Crystal & Symmetry & Theory & Mean atomic volume [Å^3/atom] \\
\hline
ZnO2 & Pa-3 & r2SCAN meta-GGA & 9.6 \\
CaTi$_4$O$_6$ & Cmcm, no. 63 & r2SCAN meta-GGA & 10.2 \\